According to DFT-r2SCAN, orthorhombic SrMg5Pd2 in Immm, No. 71 has an absolute value of the nuclear quadrupole coupling constant of palladium of 28.8 MHz and a frequency of the uppermost Pd NQR line of 8.53 MHz.

At the r2SCAN+rVV10 level, orthorhombic MgHfSe3 in Cmc21, No. 36 shows a 5d orbital population per Hf atom (occupied states) of 2.7, a 4p orbital population per Se atom (occupied states) of 4.8 and a barycentre of the filled part of the Se 4p band referenced to the valence band edge Ev of -2.14 eV.

At the r2SCAN+rVV10 level, triclinic C2H6N8O3 in P-1, No. 2 shows a me* of 6.50 m_0.

According to DFT-r2SCAN, orthorhombic La2In3Sn in Pmm2, No. 25 has a Fermi-level DOS projected onto La 5d orbitals (per eV per La atom) of 0.77, a Fermi-level DOS projected onto La 4f orbitals (per eV per La atom) of 0.080, a Fermi-level DOS projected onto In 5s orbitals (per eV per In atom) of 0.032, a Fermi-level DOS projected onto In 5p orbitals (per eV per In atom) of 0.18, a Fermi-level DOS projected onto Sn 5s orbitals (per eV per Sn atom) of 0.028 and a Fermi-level DOS projected onto Sn 5p orbitals (per eV per Sn atom) of 0.12.

At the r2SCAN+rVV10 level, hydromagnesite (Mg5(CO3)4(OH)2·4H2O) shows a me* of 0.64 m_0.

According to r2SCAN + spin-orbit coupling, tetragonal MnAg4Au4 in I4/mmm, No. 139 has a magnetocrystalline anisotropy constant of 0.31 MJ/m³ and a magnetocrystalline energy of 0.30 meV per magnetic atom.

According to DFT-r2SCAN, Sc4Ti2Ge3C3 in C2/c has a Drude plasma frequency of 2.26 eV, a vF,rms of 2.77 ×10⁵ m/s, a figure of merit ρ0λ of 29.8 ×10⁻¹⁶ Ω m², a lowest free-carrier plasma energy of 0.95 eV, a max. plasma freq. of 2.71 eV and an electrical resistivity times electron mean free path (ρ·λ) for transport along the best axis of 21.4 ×10⁻¹⁶ Ω m².

At the DFT-r2SCAN level, rhombohedral Mg2Pd4CuSb in R-3m, No. 166 shows a bare intraband plasma frequency ħω_p of 4.97 eV, a smallest principal value of unscreened ħω_p of 3.68 eV, a lowest volume plasmon energy Ep of 14.75 eV, a plasmonic FOM (−Re ε/Im ε) at 633 nm of 0.53, a solar absorptance at zero transmittance of 37 % and a visible light transmittance of a 10 nm film of 38 %.